Calculated properties

formula, case, theory, remark, Bader partial charge q of the Ge reaction center in the transition state [e], Bader partial charge q of the O reaction center in the transition state [e], Bader partial charge q of the Se reaction center in the transition state [e], Bader partial charge q of the Si reaction center in the transition state [e]
α-cristobalite SiO2(101) with a single-silanol surface concentration of 4.9 × 10¹⁴ cm⁻², "reaction O-Ge(OMe)3* + Se(SiMe3)2 → O-Ge(OMe)2(Se(SiMe3))* + SiMe3(OMe) (ligand swap with a co-reactant; following O-H* + Ge(OMe)4 → O-Ge(OMe)3* + MeOH; the grafted Ge is bonded to one O of the surface), 1.63 nm² supercell", r²SCAN+rVV10, charges from the smooth valence density, 2.23, -1.27, -0.93, 2.71